Computed values

With LC-ωPBE-D3(BJ)/SMD//B3LYP-D4, we obtain for the aqueous cleavage of the Ge-Ge bond of GeH3-GeH3 (a cluster model of germanium) by F⁻ (3 further explicit waters, etchant at 1 mol/L, direct path with no adduct) (remark: this method missed its lab check) a Gibbs energy of the reactant complex relative to the separated reactants (25 °C) of 31.8 kJ/mol, a Gibbs energy of the first intermediate relative to the separated reactants (with the bond broken and a new group on the center, 25 °C) of 156.2 kJ/mol, a Gibbs energy of the second intermediate relative to the separated reactants (with the bond broken and a new group on the center, 25 °C) of 155.2 kJ/mol, a Gibbs energy of the third transition state relative to the separated reactants (H transfer, 25 °C) of 165.5 kJ/mol and a Gibbs energy of the product complex relative to the separated reactants (25 °C) of 61.0 kJ/mol.
Calculations on Ce-substituted rutile TiO₂ (1 Ce_Ti per 8-f.u. cell) (stress-free, space group Cm) with r²SCAN+rVV10 (remark: not checked against measurements; its symmetry isn't settled) yield a calculated band gap of 2.07 eV.
Calculations on the gas-phase dissociative electron attachment e⁻ + GaH2(OEt) → GaH2 + OEt⁻ with CCSD(T)//ωB97X-D3(BJ) (remark: not checked against measurements) yield a thermochemical threshold energy at 0 K of 2.48 eV.
With PBE0-D3(BJ) on r²SCAN+rVV10 geometries, we obtain for the reaction Al-N + HF → Al-F + H-N of one molecule with one Al-N bond in AlN (amorphous) (at one 1.86 Å bond picked as typical, with the attacked Al bonded to 4 N, and the leaving N to 4 Al at angles of 84°, 112° and 136° to the bond) (remark: a learned potential made the glass) a calculated gap of the cell at Γ (before the molecule comes) of 4.45 eV.
Calculations on a substitutional vanadium impurity in Si (charge -1, spin 1, about Td symmetry) with r²SCAN on HSE06 geometries yield a net spin on all the Si atoms of -0.05 electrons and a net spin on all the V atoms of 2.06 electrons.
Calculations on the Alᵢ defect in MgO (charge +3, no free-carrier scattering, 1e20 defects/cm³) with PBEsol (partly with r²SCAN force constants) + T-matrix and Boltzmann transport (remark: the same calculation in r2SCAN missed its lab check on dopants that give free carriers; the defect's scattering is probably a little low) yield a mean phonon-defect scattering rate from the force-constant change alone (2 THz) of 110 ns⁻¹, a mean phonon-defect scattering rate from the force-constant change alone (3 THz) of 430 ns⁻¹, a mean phonon-defect scattering rate from the force-constant change alone (4 THz) of 470 ns⁻¹, a mean phonon-defect scattering rate from the force-constant change alone (6 THz) of 250 ns⁻¹, a mean phonon-defect scattering rate from the force-constant change alone (8 THz) of 270 ns⁻¹ and a mean phonon-defect scattering rate from the force-constant change alone (12 THz) of 350 ns⁻¹.
With DFT-PBEsol, we obtain for substitutional Si at the Hf site in an amorphous HfO₂ stack between Ti₃AlC(001) electrodes (3.2 Å from the electrode's outer plane at interface 1, in the amorphous HfO2, at a site bonded to 1 Al + 5 O, 7.2×10¹³ per cm²) (remark: one site in one model; another form of the defect shifts it differently; the oxide holds a little charge at the Fermi level; only its sign was checked against measurements) a shift of the electron barrier (positive if the effective work function rises) of -0.20 eV.
With transition-state theory on optB88-vdW//r²SCAN+rVV10, we obtain for the reaction Hf(MeCp)2Me(OMe) → Hf(MeCp)2(OMe)* + Me* (Hf(MeCp)2Me(OMe) = methoxo(methyl)bis(methylcyclopentadienyl)hafnium) at a full inhibitor layer of acetylacetone (enol) (bound by Hacac → C5H7O2* + ½ H2; 2.7 per nm²) on clean W(110) surface (1.48 nm² cell, gas at 10 Pa) (remark: not checked against measurements; a higher saddle may lie on the way; from a constrained structure, not a true saddle; the inhibitors move aside, over an unknown barrier; with estimated vibrations) a log10 of the rate constant of the reaction from the adsorbed state in s⁻¹ (250 °C) of -16.0.
With PBE0-D3(BJ)//ωB97X-D3(BJ), we obtain for the electron-induced ion-pair dissociation of gaseous Mo(CO)₄(PH₃) into CO⁺ and Mo(CO)₃(PH₃)⁻ (remark: not checked against measurements) a thermochemical threshold energy at 0 K of 14.48 eV.
Calculations on antipolar Pbca-HfO₂ with 6.25% of the host cations replaced by indium and 1.56% of the oxygen sites left vacant to compensate (stress-free, one quasi-random Hf30In2O63 cell) with r²SCAN+rVV10 yield a volume per cation site of 33.05 Å³.
Calculations on NH₃-mediated Si–N bond cleavage in the Si(NH₂)₃-N(SiH₃)₂ cluster model of SiN_x in water (3 further explicit waters, etchant at 1 mol/L, associative path) with ωB97M-V/SMD//B3LYP-D4 (remark: this method missed its lab check; ωB97M-V's Si-N barriers are far below those from measured etch rates) yield a Gibbs energy barrier at 25 °C (largest rise from the reactants or any minimum reached first) of 117.5 kJ/mol, a log10 of the Eyring rate per bond in s⁻¹ (25 °C, 1 mol/L of etchant) of -7.8 and a log10 of the second-order Eyring rate constant per bond in L mol⁻¹ s⁻¹ (25 °C, dilute limit) of -7.8.
With r²SCAN+rVV10, we obtain for the reaction Si-Si + NH3 → Si-NH2 + H-Si of one molecule with one Si-Si bond in H₁₂Si₁₀₈ model of a-Si:H with 10% H (at one 2.36 Å bond picked as typical, with the attacked Si bonded to 4 Si, and the leaving Si to 4 Si at angles of 88°, 102° and 111° to the bond) (remark: barely checked against measurements; a learned potential made the glass; other bonds change too; some cells of the glass have a lower form; probably about 0.2 eV too low, to judge by coupled cluster on molecules; a higher saddle may lie on the way) a transition-state energy (relative to the free gas and the empty glass) of 3.32 eV.
With ωB97M-V//ωB97X-D3(BJ), we obtain for gaseous FCN (name: cyanogen fluoride) a N 2p share of the orbital emptied by vertical ionization of 53 %, a C 2p share of the orbital emptied by vertical ionization of 29 %, a F 2p share of the orbital emptied by vertical ionization of 14 %, a share of the orbital emptied by vertical ionization that lies outside the free atoms' occupied shells of 5 % and a root-mean-square radius of the orbital emptied by vertical ionization of 1.2 Å.
With DFT-HSE06, we obtain for In_Hf–V_O in m-HfO₂ (on the O site with 3 Hf neighbours at a mean 2.08 Å, net spin 0 μB at charge +1 and 1 μB at charge 0) (remark: one charge is never the lowest (negative U); such energies were too low in their lab check) a vertical emission energy if radiative (electron capture at charge +1) of 0.56 eV and a vertical photoionization energy (electron release from charge 0) of 3.35 eV.
Calculations on the gas-phase dissociative ionization e⁻ + WO(OMe)2 → WO(OMe) + OCH3⁺ (rearranged) + 2 e⁻ with CCSD(T)//ωB97X-D3(BJ) (remark: not checked against measurements) yield a thermochemical threshold energy at 0 K of 12.12 eV.
Calculations on the reaction HfCl4 → HfCl3* + Cl* at a full inhibitor layer of butanethiol (bound by BuSH → C4H9S* + ½ H2; 6.1 per nm²), less one molecule per cell, on clean Co(0001) surface (1.47 nm² cell, gas at 10 Pa) with transition-state theory on rev-vdW-DF2//r²SCAN+rVV10 (remark: not checked against measurements; from a constrained structure, not a true saddle; the top may be a constrained point on the way into the layer; with estimated vibrations) yield a Arrhenius activation energy of the reaction from the adsorbed state (250 °C) of 1.15 eV, a log10 of the rate constant of the reaction from the adsorbed state in s⁻¹ (250 °C) of 1.0, a log10 of the reverse rate constant in s⁻¹ (250 °C) of 2.2 and a log10 of the forward rate per site in s⁻¹, ignoring the reverse reaction (250 °C) of -8.9.